{"formula": "Nb3WS8", "sg": "#12", "xc": "optB88-vdW", "remark": "doubtful: it includes the strain energy of another functional's geometry", "enthalpy of mixing ΔH_mix from the P-3m1 end members NbS2 and WS2 [meV per atom]": 2.660}